Calculated properties

With RPBE on rescaled rev-vdW-DF2 geometries, we obtain for one Pd atom filling a single Ir vacancy 0.3 Å beneath the Al/Ir-terminated (110) facet of IrAl (remark: the same calculation in rev-vdW-DF2 missed its lab check on pure metals) a reaction energy ΔE for host + Pd(s) → Pd-substituted host + Ir(s) of -0.31 eV and a segregation energy ΔE_seg referenced to a like site 4.4 Å beneath the surface (negative values favour this site) of -0.71 eV.
With rev-vdW-DF2, we obtain for a substitutional iridium impurity on a host site 0.7 Å below the stepped (211) face of rhodium (remark: this method missed its lab check on pure metals) a reaction energy ΔE for host + Ir(s) → Ir-substituted host + Rh(s) of 0.02 eV and a segregation energy ΔE_seg referenced to a like site 4.5 Å beneath the surface (negative values favour this site) of 0.10 eV.
Calculations on Ga_W substitutional defect in amorphous W2C (mean over sites) with RPBE on r²SCAN geometries (remark: not checked against measurements; a learned potential made the glass) yield an E_f of the substitutional defect relative to bulk Ga and bulk W of 0.71 eV.
Calculations on substitutional Br on one Al site 5.7 Å below the Al-terminated NiAl(100) surface with rev-vdW-DF2 (remark: this method missed its lab check on pure metals; the clean slab may be magnetic) yield a Br-for-Al substitutional energy with μ(Br) = E(HBr, gas) − ½E(H2, gas) and μ(Al) = E(solid Al) per atom of 4.29 eV.
With BEEF-vdW on rescaled rev-vdW-DF2 geometries, we obtain for Pt in place of one Si atom 3.4 Å below the Si/Ti-terminated TiSi(210) surface (axes b < c < a) (remark: the same calculation in rev-vdW-DF2 missed its lab check on pure metals) a reaction energy ΔE for host + Pt(s) → Pt-substituted host + Si(s) of 0.62 eV and a segregation energy ΔE_seg referenced to a like site 5.0 Å beneath the surface (negative values favour this site) of -0.04 eV.
Calculations on substitutional I on one Sc site 4.8 Å below the Sc-terminated ScSi(010) surface (axes c < a < b) with BEEF-vdW on rescaled rev-vdW-DF2 geometries (remark: the same calculation in rev-vdW-DF2 missed its lab check on pure metals; run without spin, though it may be magnetic; metastable, as a structure with a displaced host atom lies lower) yield an I-for-Sc substitutional energy with μ(I) = E(HI, gas) − ½E(H2, gas) and μ(Sc) = E(solid Sc) per atom of 4.17 eV.
Calculations on Zn_Ta substitutional defect in amorphous Ta39Al14N47 (mean over sites) with DFT-r2SCAN (remark: not checked against measurements; a learned potential made the glass) yield an E_f of the substitutional defect relative to bulk Zn and bulk Ta of 1.88 eV.
Calculations on As in place of one Ru atom 0.3 Å below the Ru(10-11) surface with BEEF-vdW on rescaled rev-vdW-DF2 geometries (remark: the same calculation in rev-vdW-DF2 missed its lab check on pure metals) yield a substitution energy of As for Ru (As referenced to gas-phase AsH3 minus 3/2 H2, Ru to solid Ru) of -1.96 eV and a segregation energy ΔE_seg referenced to a like site 4.4 Å beneath the surface (negative values favour this site) of -1.99 eV.
Calculations on Sb on W's site in amorphous W39Si23N38 (mean over sites) with PBEsol on r²SCAN geometries (remark: not checked against measurements; a learned potential made the glass) yield an E_f of the substitutional defect relative to bulk Sb and bulk W of 1.66 eV.
With RPBE on r²SCAN geometries, we obtain for B_Ru substitutional defect in amorphous Ru50Ti50 (mean over sites) (remark: not checked against measurements; a learned potential made the glass; the glass settled further at some sites) an E_f of the substitutional defect relative to bulk B and bulk Ru of 0.56 eV.
Calculations on a single H-for-Si substitution in the top atomic plane of the Mo/Si-terminated tetragonal MoSi2(110) slab (H sits at the side of the vacancy, whose formation is included) with r²SCAN+rVV10 on rescaled rev-vdW-DF2 geometries (remark: the same calculation in rev-vdW-DF2 missed its lab check on pure metals) yield a substitutional formation energy of H on the Si site relative to ½ H2(g) and bulk Si of 0.91 eV and a segregation energy ΔE_seg referenced to a like site 4.5 Å beneath the surface (negative values favour this site) of -1.46 eV.
With PBEsol on r²SCAN geometries, we obtain for Bi on Zr's site in amorphous Zr41Si11N48 (mean over sites) (remark: not checked against measurements; a learned potential made the glass) an E_f of the substitutional defect relative to bulk Bi and bulk Zr of 4.72 eV.
Calculations on one Sn atom filling a single Ti vacancy 3.8 Å beneath the Si/Ti-terminated (0001) facet of Ti5Si3 with r²SCAN+rVV10 on rescaled rev-vdW-DF2 geometries (remark: the same calculation in rev-vdW-DF2 missed its lab check on pure metals; the slab may have a lower magnetic state) yield a substitution energy referenced to solid α-Sn and solid Ti of 2.90 eV.
Calculations on the N-terminated ε-TaN(10-11) surface with one N atom 2.4 Å below it replaced by Br with BEEF-vdW on rescaled rev-vdW-DF2 geometries (remark: the same calculation in rev-vdW-DF2 missed its lab check on pure metals; metastable, as the impurity lies over 1 eV lower away from the site) yield an energy of substituting Br for N, with Br supplied by gaseous HBr minus ½ H2 and N released as gaseous NH3 minus 3/2 H2 of 7.32 eV and a segregation energy ΔE_seg referenced to a like site 4.8 Å beneath the surface (negative values favour this site) of -0.32 eV.
With rev-vdW-DF2, we obtain for S in place of one Co atom in the top plane of the Co/Si-terminated CoSi2(110) surface (S relaxes off the site) (remark: this method missed its lab check on pure metals) a substitutional incorporation energy of S from H2S gas, with H2 released and the displaced Co placed in ferromagnetic solid Co of -0.22 eV and a segregation energy ΔE_seg referenced to a like site 3.8 Å beneath the surface (negative values favour this site) of -2.12 eV.
Calculations on the Pt(111) slab with a single Zr-for-Pt substitution at 2.3 Å depth with RPBE on rescaled rev-vdW-DF2 geometries (remark: the same calculation in rev-vdW-DF2 missed its lab check on pure metals) yield a reaction energy ΔE for host + Zr(s) → Zr-substituted host + Pt(s) of -4.73 eV and a segregation energy ΔE_seg referenced to a like site 4.6 Å beneath the surface (negative values favour this site) of -0.45 eV.
With rev-vdW-DF2, we obtain for the Si/Ti-terminated C54-TiSi2(131) surface with one top-plane Ti atom replaced by Pd (axes a < b < c) (remark: this method missed its lab check on pure metals) a reaction energy ΔE for host + Pd(s) → Pd-substituted host + Ti(s) of -0.48 eV and a segregation energy ΔE_seg referenced to a like site 4.6 Å beneath the surface (negative values favour this site) of -1.69 eV.
Calculations on the Pd_Si defect in the topmost plane of the Si-terminated (10-12) surface of NbSi2 with rev-vdW-DF2 (remark: this method missed its lab check on pure metals; metastable, as the impurity lies lower away from the site) yield a reaction energy ΔE for host + Pd(s) → Pd-substituted host + Si(s) of 0.99 eV and a segregation energy ΔE_seg referenced to a like site 4.1 Å beneath the surface (negative values favour this site) of -0.40 eV.
With PBEsol on r²SCAN geometries, we obtain for Nb_W substitutional defect in amorphous W39Si23N38 (mean over sites) (remark: not checked against measurements; a learned potential made the glass) an E_f of the substitutional defect relative to bulk Nb and bulk W of -1.22 eV.
Calculations on Zr_Ru substitutional defect in amorphous Ru46W28N26 (mean over sites) with PBEsol on r²SCAN geometries (remark: not checked against measurements; a learned potential made the glass; the glass settled further at some sites; only 2 sites gave a value) yield an E_f of the substitutional defect relative to bulk Zr and bulk Ru of -1.53 eV.
Calculations on Zr on W's site in amorphous WSi2 (mean over sites) with RPBE on r²SCAN geometries (remark: not checked against measurements; a learned potential made the glass) yield an E_f of the substitutional defect relative to bulk Zr and bulk W of -0.47 eV.
Calculations on Pd_W substitutional defect in amorphous Ta40W35Si25 (mean over sites) with RPBE on r²SCAN geometries (remark: not checked against measurements; a learned potential made the glass; only 2 sites gave a value) yield an E_f of the substitutional defect relative to bulk Pd and bulk W of -0.55 eV.
With RPBE on rescaled rev-vdW-DF2 geometries, we obtain for Sc in place of one Ta atom 3.3 Å below the Si-terminated TaSi2(10-12) surface (remark: the same calculation in rev-vdW-DF2 missed its lab check on pure metals) a reaction energy ΔE for host + Sc(s) → Sc-substituted host + Ta(s) of 0.35 eV and a segregation energy ΔE_seg referenced to a like site 4.2 Å beneath the surface (negative values favour this site) of -0.17 eV.
With DFT-r2SCAN, we obtain for Zr-site V in amorphous Ru50Zr50 (mean over sites) (remark: not checked against measurements; a learned potential made the glass; only 1 site gave a value) an E_f of the substitutional defect relative to bulk V and bulk Zr of 1.16 eV.